First-principles data

According to hybrid DFT (HSE06), the (100) α-UNa₂O₄ surface (14.2 Å film) has a surface energy γ of 0.5 J/m2.
According to DFT (PBEsol), the (100) CuNi₃ surface in Imm2 (6.1 Å film) has a surface energy γ of 2.5 J/m2.
At the MACE-MPA-0 (machine-learned potential) level, Ru substituting for Mg in akimotoite (MgSiO3) in R-3 (1 in 14) shows a substitution energy of 6.4 eV.
According to rMS-RPBEl, a Ge dopant on a Co site (GeCo) in ZrCo₂Si₂ in I4/mmm (1 in 10) has a density of states within about 0.4 eV of the Fermi energy of 0.524 states/eV per atom.
According to DFT (r2SCAN), the (001) PtRuTa₂ surface in C2/m (4.8 Å film) has an average nearest-neighbor distance ⟨d_NN⟩ of 2.634 Å, a slab thickness between the outermost nuclei of 2.839 Å and a separation of the closest pair of atoms of 2.591 Å.
According to hybrid DFT (HSE06), ZnPt₂Si₂ in C2/m has a calculated band gap of 0.0 eV.
According to DFT (r2SCAN), a neutral O interstitial defect (Oᵢ) in AlFe₈ in I4/mmm (27-atom cell) has a maximum displacement of a host atom from its unrelaxed position of 0.418 Å.
According to r2SCAN+SOC, the (110) HfScP₂ surface in I4₁/amd (7.4 Å film) has an E_vac − E_F of 4.0 eV.